DFT results

At the r2SCAN+rVV10 with HSE06 band edges level, MoSSe/Mo$_x$W$_{1-x}$S$_2$ (x = 0.5) bilayer (remark: this method failed a lab check: barrier for holes) shows a hole barrier from the lower sheet into the upper of -0.451 eV.
At the r2SCAN+rVV10 with HSE06 band edges level, GaS on MoTeS (remark: this method failed a lab check: barrier for holes) shows a hole barrier from the lower sheet into the upper of 0.601 eV.
At the r2SCAN+rVV10 with HSE06 band edges level, phosphorene/MoTeSe bilayer (remark: this method failed a lab check: barrier for holes) shows a hole barrier from the lower sheet into the upper of -0.403 eV.
According to r2SCAN+rVV10 with HSE06 band edges, MoTe$_2$/PdSe$_2$ bilayer (remark: this method failed a lab check: barrier for holes) has a hole barrier from the lower sheet into the upper of -0.805 eV.